DFT results

Formula; Space group; Case; Functional; Remark; Result
Hf4ZrC5; I4/m, #87; -; r2SCAN; -; DOS within ~0.2 eV of E_F 0.117 states/eV per atom
MgSnP; P4/nmm; -; r2SCAN; -; "cell parameter a 4.399 Å; unit-cell edge length c 8.192 Å; mass per unit volume 3.645 g/cm^3; average nearest-neighbor distance ⟨d_NN⟩ 2.525 Å; separation of the closest pair of atoms 2.513 Å"
BaSiSe3; C2/m; As substituting for Se (3-fold site), 8.33% As; mBEEF; -; "total magnetization of the cell 1 Bohr magnetons; largest atomic spin magnetic moment 0.318 Bohr magnetons"
AuCuGa2O4; P-6m2, #187; Ag_Cu defect, 1/4 substitution; HSE12s; -; "theoretical maximum gap around the Fermi energy 1.585 eV; theoretical E_LUMO − E_HOMO 1.585 eV"
Cd4Zn2S3Te3; P3m1; -; HSE12; -; "theoretical maximum gap around the Fermi energy 1.270 eV; theoretical E_LUMO − E_HOMO 1.270 eV"
CdZnO2(010) slab; Cmc2_1, #36; slab thickness = 6.3 Å; HSE06; -; electron affinity χ 4.51 eV
ZrTa2Nb3(110) slab; P4/mmm, #123; slab thickness = 7.0 Å; HSEsol; doubtful: it includes the strain energy of another functional's geometry; γ_surf 2.31 J/m²
Cu3NiTe4; P-43m, #215; Bi_Te defect, 1/16 substitution; r2SCAN; -; DOS within ~0.4 eV of E_F 0.697 states/eV per atom
fluorite-type CoSi2; Fm-3m, #225; Sb_Co defect, 1/8 substitution; r2SCAN; doubtful; energy of substitution 4.26 eV
CuZrI6; C2, #5; neutral V_Zr defect, 32-atom supercell, referenced to the pure elements; HSE06+D3(BJ); doubtful: it includes the strain energy of another functional's geometry; formation energy E_f 7.58 eV
K2PbSn2Se4(010) slab; C2/m, #12; slab thickness = 4.2 Å; LDA; -; IP 4.69 eV
BaYb2NiO5; -; (100) slab, roughly 7 Å in thickness, outermost Ni sites occupied by Pt; r2SCAN; 4f moments left out; largest atomic spin magnetic moment 1.525 Bohr magnetons
Mg3Cd3Zn2O8; Amm2, #38; neutral Zn_Cd defect (site 1 of 2), supercell size: 32 atoms; HSE06; -; "theoretical maximum gap around the Fermi energy 1.903 eV; theoretical E_LUMO − E_HOMO 1.903 eV"
NaGeF2Br; P2_1/m, #11; -; r2SCAN; doubtful; directional harmonic mean hole mass ⟨1/m_h*⟩⁻¹ 1.536 m₀
AuIn2; I4/mcm, #140; -; r2SCAN; -; bulk modulus 73 GPa
Hf6VSb2; P-62m, #189; -; PBEsol; -; heat of formation -0.36 eV atom⁻¹
Ag2CdSiSe2Te2(110) slab; Fmm2, #42; slab thickness = 15.1 Å; HSE06; -; IP 5.75 eV
Hf2Zr2Ni3As8; P-4m2, #115; Pb_As defect (site 4 of 4), 12.5% Pb doping; PBEsol; -; DOS within ~0.4 eV of E_F 0.498 states/eV per atom
Al6PAsSb4; P1, #1; neutral Al_P defect, 48-atom supercell, referenced to the pure elements; r2SCAN; doubtful; formation energy E_f 3.43 eV
LaPtCu4; F-43m, #216; -; r2SCAN; -; cell parameter a 7.159 Å
Au2Sb(11-20) slab; P6_3/mmc, #194; slab thickness = 10.4 Å; HSE12s; doubtful; DOS within ~0.2 eV of E_F 0.469 states/eV per atom
RhCo3Pt; -; (11-20) slab, roughly 8 Å in thickness, outermost Rh sites occupied by Cu; PBEsol; -; "DOS within ~0.2 eV of E_F 1.182 states/eV per atom; degree of spin polarisation around E_F -46.23 %; largest atomic spin magnetic moment 1.970 Bohr magnetons"
Ba3Au2Ge4; -; (001) slab, with a thickness of about 9 Å, orientation given in the ordered crystal's own axes; rev-vdW-DF2; -; DOS within ~0.2 eV of E_F 0.715 states/eV per atom
Pt7Ag2(0001) slab; P-31m, #162; slab thickness = 13.8 Å; rev-vdW-DF2; -; DOS within ~0.2 eV of E_F 1.267 states/eV per atom